Calculated properties

Within HISS, Cu1 Mn2 Pt1 (F222, no. 22) (remark: not the ground state) is found to have a cell volume per atom of 15.1 Å3/atom.
Within PBEsol, Ba4MgIn (P4/mmm) is found to have a cell volume per atom of 45.2 Å3/atom.
SnSi8C (Cm) was studied in PBEsol, where its cell volume per atom equals 18.9 Å3/atom.
Within HSE06, Ca2 Co2 Mg1 (C2/m, no. 12) (remark: doubtful) is found to have a cell volume per atom of 24.2 Å3/atom.